DFT results

Task: estimate the r²SCAN result for Ru substituting for Mo at the coincidence interface of tetragonal MoSi2(110) with Ti-terminated TiN(111) (substitution at the most compressed Mo site, coverage one solute per 0.71 nm², 4 and 9 surface cells matched, relative rotation 0.1°, TiN strained 0.9% and 0.6%) (remark: not checked against measurements; an idealized interface, with no sites tried inside the TiN).
Answer: E_seg relative to a substitutional site in bulk MoSi2 (negative if bound) -0.12 eV

Task: estimate the RPBE result for Al occupying Mo sites at the (211) twin boundary of C11b MoSi2 (area per solute atom of 0.85 nm²) (remark: not checked against measurements).
Answer: solute binding energy at the most stable site relative to a substitutional site in bulk MoSi2, negative if bound -1.28 eV

Q: What does r²SCAN give for copper on Si sites in the tetragonal MoSi2(110) / Ta-terminated WC-type TaN(0001) coincidence interface (substituting on the most open Si site, one solute atom per 0.71 nm², matched at 4:9 surface cells, rotated by 0.1°, TaN strained by 2.8% and 2.5%) (remark: not checked against measurements; an idealized interface, with no sites tried inside the TaN)?
A: The E_seg relative to a substitutional site in bulk MoSi2 (negative if bound) is -0.73 eV.

Task: estimate the r²SCAN result for Sb substituting for Si at the coincidence interface of tetragonal MoSi2(110) with Ru(0001) (substituting for Si 3.4 Å from the interface plane, one solute atom per 1.24 nm², matched at 7:19 surface cells, rotated by 4.2°, Ru strained by 1.6% and 1.3%) (remark: not checked against measurements; an idealized interface, with no sites tried inside the Ru).
Answer: E_seg relative to a substitutional site in bulk MoSi2 (negative if bound) -0.32 eV

Task: estimate the r²SCAN result for Al substituting for Mo at the coincidence interface of tetragonal MoSi2(110) with Ti(0001) (substituting on the most open Mo site, one solute atom per 0.71 nm², matched at 4:9 surface cells, rotated by 0.1°, Ti strained by 2.8% and 2.5%) (remark: not checked against measurements; an idealized interface, with no sites tried inside the Ti).
Answer: E_seg relative to a substitutional site in bulk MoSi2 (negative if bound) -2.53 eV

Q: What does r²SCAN give for C substituting for Si at the coincidence interface of tetragonal MoSi2(110) with O-terminated α-quartz SiO2(0001) (substituting for Si 1.8 Å from the interface plane, one solute atom per 1.59 nm², matched at 9:7 surface cells, rotated by 19°, SiO2 strained by 4.4% and 4%) (remark: not checked against measurements; an idealized interface, with no sites tried inside the SiO2; the partner has distorted)?
A: The E_seg relative to a substitutional site in bulk MoSi2 (negative if bound) is -1.38 eV.

Q: What does RPBE give for Ti-for-Si substitution at the commensurate tetragonal MoSi2(110)/β-Si3N4(0001) interface (solute coverage 1 atom per 0.53 nm², 3:1 coincidence cell, 29.9° rotation, Si3N4 strained 3.1% and 2.8%) (remark: not checked against measurements; an idealized interface, with no sites tried inside the Si3N4)?
A: The solute binding energy at the most stable site relative to a substitutional site in bulk MoSi2, negative if bound is -1.66 eV.